Simulation summary

Within r2SCAN+rVV10, HfSiO₄ (110) (I4₁/amd)/TiN (100) (Fm3̄m) (remark: this method missed its lab check) is found to have an out-of-plane ε_∞ of the film of 3.67.